Formula & Case & Theory & Remark & Thermochemical threshold energy at 0 K [eV] \\
\hline
gas-phase dissociative ionization e⁻ + SeMe(tBu) → Se(tBu) + CH3⁺ + 2 e⁻ & - & CCSD(T)//ωB97X-D3(BJ) & not checked against measurements & 12.46 \\
gas-phase dissociative electron attachment e⁻ + ZnMe2(OMe2) → ZnMe(OMe2)⁻ (as loosely held pieces) + CH3 & - & CCSD(T)//ωB97X-D3(BJ) & not checked against measurements & 2.48 \\
the gas-phase dissociative ionization e⁻ + PdCl2(tmeda) → PdCl2 + tmeda⁺ + 2 e⁻ & tmeda: tetramethylethylenediamine & ωB97M-V//ωB97X-D3(BJ) & not checked against measurements & 10.38 \\
gas-phase dissociative electron attachment e⁻ + CrCp(NH2) → CrCp + NH2⁻ & - & PBE0-D3(BJ)//ωB97X-D3(BJ) & not checked against measurements & 3.13 \\
gas-phase dissociative electron attachment e⁻ + IrCp(CO)(thf) → Ir(CO)(thf)⁻ + Cp & thf: tetrahydrofuran & PBE0-D3(BJ)//ωB97X-D3(BJ) & not checked against measurements & 2.29 \\
gas-phase dissociative ionization Ru(CO)$_4$(py) + e⁻ → Ru(CO)$_4$⁺ + C5H5N + 2 e⁻ & py: pyridine & B2GP-PLYP-D3(BJ)//ωB97X-D3(BJ) & not checked against measurements & 8.96 \\
e + AsH$_2$(NiPr$_2$) → NiPr$_2$ + AsH$_2$+ + 2e (dissociative ionization, gas phase) & - & B2GP-PLYP-D3(BJ)//ωB97X-D3(BJ) & not checked against measurements & 11.54 \\
gas-phase dissociative ionization e⁻ + Cu(dmae)2 → Cu(dmae) + dmae⁺ (rearranged) + 2 e⁻ & dmae: 2-dimethylaminoethoxo & ωB97M-V//ωB97X-D3(BJ) & not checked against measurements & 8.34 \\